{"formula": "tetragonal Zn5S4Te", "sg": "I-4m2", "case": "I(S) (site 1 of 2), with 25% iodine", "xc": "HSE06 hybrid DFT", "remark": "doubtful", "M_tot per cell [μ_B]": 0.111, "max. atomic spin moment m_s [μ_B]": 0.028}
{"formula": "Bi3SbTe6", "case": "Sn(Bi) (site 2 of 3) in a sheet, on 1 of 6 sublattice sites", "xc": "optB86b-vdW", "remark": "doubtful: differences from other cells or methods may come from unequal k-meshes, smearings or other settings", "M_tot per cell [μ_B]": 0.005, "max. atomic spin moment m_s [μ_B]": 0.001}
{"formula": "WMoS4", "sg": "P-3m1", "case": "Bi substituting for Mo, 1 in 8", "xc": "DFT-LDA", "remark": "doubtful", "M_tot per cell [μ_B]": 0.923}
{"formula": "ferroselite (iron diselenide)", "case": "I(Se), on 1 of 16 sublattice sites", "xc": "DFT (PBE)", "remark": "doubtful: the moment doesn't fit the electron count, so bands are partly filled on this k-mesh", "M_tot per cell [μ_B]": 0.889, "max. atomic spin moment m_s [μ_B]": 0.153}
{"formula": "Mg2OsH6", "sg": "Fm-3m", "case": "Sc substituting for Mg, 1 in 16", "xc": "PBEsol0", "remark": "doubtful", "M_tot per cell [μ_B]": 0.250, "max. atomic spin moment m_s [μ_B]": 0.077}
{"formula": "rhombohedral InGaSSe", "sg": "R3m", "case": "I(Se), on 1 of 7 sublattice sites", "xc": "PBE+D3(BJ)", "remark": "doubtful", "M_tot per cell [μ_B]": 0.374, "max. atomic spin moment m_s [μ_B]": 0.011}
{"formula": "CuPt-ordered InGaP2", "sg": "R3m", "case": "neutral In vacancy, under +1.5% of biaxial strain in the (0001) plane ({111} on the underlying cubic axes), 28-atom cell", "xc": "DFT (PBEsol)", "remark": "doubtful: the moment doesn't fit the electron count, so bands are partly filled on this k-mesh", "M_tot per cell [μ_B]": 0.790, "max. atomic spin moment m_s [μ_B]": 0.293}
{"formula": "MnCoF4", "sg": "Cmm2", "case": "Cl substituting for F (next to 2 Co and 1 Mn), 1 in 16", "xc": "DFT (PBE)", "M_tot per cell [μ_B]": 0.000, "max. atomic spin moment m_s [μ_B]": 4.558}
{"formula": "tetragonal barium dioxide", "sg": "I4/mmm", "case": "F(O), with 25% fluorine", "xc": "r2SCAN+D3(BJ)", "M_tot per cell [μ_B]": 1, "max. atomic spin moment m_s [μ_B]": 0.511}
{"formula": "tetragonal SnSiO4", "sg": "I-4", "case": "F(O), with 12.5% fluorine", "xc": "RPBE", "M_tot per cell [μ_B]": 1, "max. atomic spin moment m_s [μ_B]": 0.453}
{"formula": "orthorhombic barium dichloride", "sg": "Pnma", "case": "Te(Cl) (12-fold site), with 6.25% tellurium", "xc": "PBE+D3", "M_tot per cell [μ_B]": 1.001, "max. atomic spin moment m_s [μ_B]": 0.399}
{"formula": "chalcopyrite silver thioaluminate", "case": "Co(Ag), on 1 of 8 sublattice sites", "xc": "DFT (PBEsol)", "M_tot per cell [μ_B]": 2, "max. atomic spin moment m_s [μ_B]": 1.673}
{"formula": "monoclinic AlB5As6", "sg": "Pm", "case": "neutral V(As) (site 4 of 6), periodic cell with 24 atoms", "xc": "r2SCAN meta-GGA", "remark": "doubtful: the moment doesn't fit the electron count, so bands are partly filled on this k-mesh", "M_tot per cell [μ_B]": 0.567, "max. atomic spin moment m_s [μ_B]": 0.062}
{"formula": "monoclinic Y2TaNbO8", "sg": "C2", "case": "Hf(Y) (site 1 of 2), on 1 of 4 sublattice sites", "xc": "PW91", "M_tot per cell [μ_B]": 1, "max. atomic spin moment m_s [μ_B]": 0.635}
{"formula": "tetragonal SrCaTi2O6", "sg": "I-42m", "case": "neutral V(Ti), periodic cell with 40 atoms", "xc": "TPSS", "M_tot per cell [μ_B]": 4, "max. atomic spin moment m_s [μ_B]": 0.375}
{"formula": "monoclinic InGaAlP3", "sg": "Cm", "case": "neutral V(P) (next to 1 Al, 2 Ga and 1 In), +1.6% biaxial strain in the (100) plane of the ordered structure, 36-atom supercell", "xc": "r2SCAN meta-GGA", "remark": "doubtful: the moment doesn't fit the electron count, so bands are partly filled on this k-mesh", "M_tot per cell [μ_B]": 0.666, "max. atomic spin moment m_s [μ_B]": 0.088}
{"formula": "hexagonal Ga2AlN3", "sg": "P63mc", "case": "neutral V(Ga) (site 2 of 2), periodic cell with 48 atoms", "xc": "DFT (PBE)", "remark": "doubtful", "M_tot per cell [μ_B]": 2.981}
{"formula": "tetragonal Al2MnCu", "sg": "P4/mmm", "case": "Ni(Cu), on 1 of 8 sublattice sites", "xc": "DFT (PBEsol)", "M_tot per cell [μ_B]": 16.38, "max. atomic spin moment m_s [μ_B]": 2.125}
{"formula": "PbZnSSe", "sg": "P3m1", "case": "Bi substituting for Pb (4-fold site), 1 in 8", "xc": "DFT-LDA", "remark": "doubtful: the moment doesn't fit the electron count, so bands are partly filled on this k-mesh", "M_tot per cell [μ_B]": 0.554, "max. atomic spin moment m_s [μ_B]": 0.081}
{"formula": "rhombohedral GaAl3O6", "sg": "R3", "case": "neutral V(Al) (site 2 of 3), periodic cell with 40 atoms", "xc": "DFT (PBE)", "M_tot per cell [μ_B]": 3, "max. atomic spin moment m_s [μ_B]": 0.462}
{"formula": "HfZrSi2O8", "sg": "I-4m2", "case": "Al substituting for Si (site 1 of 2), 1 in 6", "xc": "r2SCAN meta-GGA", "M_tot per cell [μ_B]": 0.914, "max. atomic spin moment m_s [μ_B]": 0.105}
{"formula": "TaNbCo6", "sg": "P4/mmm", "case": "Cu substituting for Co (next to 8 Co and 4 Ta), 16.7% Cu", "xc": "DFT (PBEsol)", "M_tot per cell [μ_B]": 0.787, "max. atomic spin moment m_s [μ_B]": 0.361}
{"formula": "SnGe2O6", "sg": "C2", "case": "Bi substituting for Sn, 1 in 4", "xc": "r2SCAN+D3(BJ)-ATM", "M_tot per cell [μ_B]": 1, "max. atomic spin moment m_s [μ_B]": 0.199}
{"formula": "rorisite (CaFCl)", "sg": "P4/nmm", "case": "Cs substituting for Ca, 1 in 8", "xc": "r2SCAN meta-GGA", "M_tot per cell [μ_B]": 0.999, "max. atomic spin moment m_s [μ_B]": 0.234}
{"formula": "tetragonal AlVSe4", "sg": "I-4", "case": "neutral Al(V), biaxial ε_∥ = +1.2% on (001), 30 atoms/cell", "xc": "DFT-LDA", "remark": "doubtful: the moment doesn't fit the electron count, so bands are partly filled on this k-mesh", "M_tot per cell [μ_B]": 1.547, "max. atomic spin moment m_s [μ_B]": 0.097}
{"formula": "hexagonal WMoSe4", "sg": "P-6m2", "case": "neutral H(i), periodic cell with 24 atoms", "xc": "optB86b-vdW", "remark": "doubtful", "M_tot per cell [μ_B]": 0.006, "max. atomic spin moment m_s [μ_B]": 0.002}
{"formula": "orthorhombic BaPbTi2O6", "sg": "Imm2", "case": "Fe(Ti), with 25% iron", "xc": "PBEsol+U", "M_tot per cell [μ_B]": 4, "max. atomic spin moment m_s [μ_B]": 3.566}
{"formula": "monoclinic GaAl3N2P2", "sg": "Pm", "case": "neutral V(Al) (site 3 of 3), periodic cell with 32 atoms", "xc": "DFT (PBE)", "remark": "doubtful: the moment doesn't fit the electron count, so bands are partly filled on this k-mesh", "M_tot per cell [μ_B]": 1.332, "max. atomic spin moment m_s [μ_B]": 0.192}
{"formula": "monoclinic Mg5ZnO6", "sg": "C2/m", "case": "neutral V(Mg) (site 3 of 3), periodic cell with 24 atoms", "xc": "rSCAN", "M_tot per cell [μ_B]": 2, "max. atomic spin moment m_s [μ_B]": 0.253}
{"formula": "monoclinic Ga4GeS8", "sg": "C2/m", "case": "As(S) (next to 2 Ga and 1 Ge), on 1 of 24 sublattice sites", "xc": "RPBE", "M_tot per cell [μ_B]": 1, "max. atomic spin moment m_s [μ_B]": 0.542}
{"formula": "tetragonal Al4P3As", "sg": "P-4m2", "case": "neutral V(P) (site 2 of 2), biaxial ε_∥ = +1.5% on (001), 32 atoms/cell", "xc": "DFT (PBEsol)", "remark": "doubtful", "M_tot per cell [μ_B]": 1}
{"formula": "zinc-blende aluminum monophosphide", "sg": "F-43m", "case": "neutral Al(P), periodic cell with 54 atoms", "xc": "r2SCAN meta-GGA", "M_tot per cell [μ_B]": 2, "max. atomic spin moment m_s [μ_B]": 0.192}